Simulation summary

| formula | system | method | remark | result |
|---|---|---|---|---|
| OH-terminated SiO2(101) (α-cristobalite, single silanols, 4.9 OH nm⁻²) | etch step (*O)3SiBr + H2O(g) → (*O)2SiBr(OH) + *OH (H2O breaking the Si-O back bond), 1.63 nm² surface cell | RPBE//r2SCAN+rVV10 | r2SCAN+rVV10 missed its lab check on barriers; a lower path may exist | reverse barrier 0.03 eV |
| missing oxygen atom near the interface of o-HfO2(100) on a-SiO2 | 5.0 Å into the amorphous SiO2 from interface 1, total charge 0, reaction: Si-Si + a free H atom → Si• + H-Si, or a bridge of H | HISS | one path at one site in one model; an end point may not be fully relaxed; may include a change elsewhere in the stack; more than one step, with one saddle converged; the path dips below its end; not checked against measurements | reverse barrier 1.32 eV |
| Si(100)-(2×1), with one F on each dimer atom | etch step (*Si)SiF3 → *SiF + SiF2(g) (SiF2 leaving; once the site has reacted with 2 F2; Ge in place of one of the site's Si neighbours), 1.18 nm² cell | RPBE//r2SCAN+rVV10 | r2SCAN+rVV10 missed its lab check on barriers | activation energy of the reverse reaction, measured from the adsorbed products 0.25 eV |
| amorphous Si3N4 substrate covered with NH2 at 4.3 per nm² and NH at 4.3 per nm² | etch step (*N)3SiF + HF(g) → (*N)2SiF2 + *NH (HF breaking the Si-N back bond, with a neighbouring group of the surface as the proton's relay), 1.16 nm² slab cell, reaction at the Si with starting bonds of 1.61 Å to F and 1.74, 1.74 and 1.75 Å to N, of which the 1.74 Å one is cleaved | r2SCAN+rVV10 | this method missed its lab check on barriers; a higher saddle may lie on the way; its edge-sharing tetrahedra may be unusually reactive; one patch of a glass that a learned potential made; one site of one small amorphous model; the saddle covers only a later part of the step; the saddle covers only part of the step; the surface is metastable, as it has a lower form | reverse barrier 2.26 eV |
| wurtzite ZnO(0001) with a bridging hydroxyl coverage of 5.6 OH/nm² | reaction O-H* + ZnMe2 → O-ZnMe* + CH4 (first ligand exchange), 1.08 nm² surface cell | RPBE//r2SCAN+rVV10 | r2SCAN+rVV10 missed its lab check on barriers; a higher saddle may lie on the way; the polar slab has an unscreened field; the saddle covers only a later part of the step; the saddle covers only part of the step | reverse reaction barrier relative to the adsorbed product state 1.11 eV |
| GaN(0001) surface with spectator H adatoms away from the reaction site | reaction SiH4(g) + NH2* → NH(SiH3)* + H2(g) (exchange with a surface group; the two bonds swap partners) at a surface Ga atom, 0.75 ML H coverage, H on an adjacent Ga, 1.05 nm² surface cell | rev-vdW-DF2//r2SCAN+rVV10 | not checked against measurements; a higher saddle may lie on the way; the saddle covers only a later part of the step; the saddle covers only part of the step; the surface rearranged as it relaxed | reverse reaction barrier relative to the adsorbed product state 0.34 eV |
| an O dangling bond (backed by two Al) near the interface of amorphous Al2O3 on monolayer MoS2 | 1.2 Å into the amorphous Al2O3 from interface 1, total charge 0, reaction: O-H → bare O + H on a nearby anion | RPBE | one path at one site in one model; the end is hardly a minimum; not checked against measurements | reverse barrier 0.03 eV; energy of reaction (final minus initial state) 0.07 eV |
| fluorinated β-Ga2O3(010) with 2.9 terminal and 8.7 bridging F per nm² | etch step *GaF3 + *O + HF(g) + H2O(g) → *GaF3-F + *O-H + H2O(g) (HF splitting its H-F bond over GaF3 and O, with H2O as the proton's relay), 1.37 nm² surface cell | RPBE//r2SCAN+rVV10 | not checked against measurements; a barrierless path may exist; a higher saddle may lie on the way; the product is barely a minimum; the saddle covers only a later part of the step; the saddle covers only part of the step; the surface is metastable, as it has a lower form | activation energy of the reverse reaction starting from the adsorbed products 0.05 eV |
| otherwise H-covered diamond(001)-2×1 | reaction BH2* → BH* + H* (decomposition of an adsorbed fragment; the group's H moves to a surface C atom that is bonded to its site) at the two atoms of one dimer (C-BH2 and bare C), 1.01 nm² cell | r2SCAN+rVV10 | this method missed its lab check on barriers; other bonds change too; the surface rearranged as it relaxed | reverse barrier 0.79 eV |
| Ge(111), with one H on each top Ge atom | etch step (*Ge)SiBr3 + HF(g) + H2O(g) → *GeH + H2O(g) + SiBr3F(g) (HF breaking the last Si-Ge back bond, with H2O as the proton's relay), 1.25 nm² cell | HSE06-D3(BJ)//r2SCAN+rVV10 | r2SCAN+rVV10 missed its lab check on barriers; a higher saddle may lie on the way; the saddle covers only a later part of the step; the saddle covers only part of the step | activation energy of the reverse reaction starting from the adsorbed products 2.02 eV |
| clean Pt(111) | reaction AlMe2(OiPr) → AlMe(OiPr)* + Me* (dissociative adsorption), 1.07 nm² surface cell | r2SCAN+rVV10 | this method missed its lab check on barriers; a higher saddle may lie on the way; a lower path may exist; its electronic state is in doubt; the saddle covers only a later part of the step; the saddle covers only part of the step | reverse barrier 0.41 eV |
| V_O near the a-SiO2/1L-MoS2 interface | 8.0 Å into the amorphous SiO2 from interface 1, total charge +1, reaction: Si-H-Si → Si-Si + H on a nearby anion | r2SCAN+rVV10 | one path at one site in one model; may include a change elsewhere in the stack; the products have a lower arrangement; not checked against measurements | reverse barrier 1.56 eV; energy of reaction (final minus initial state) 0.80 eV |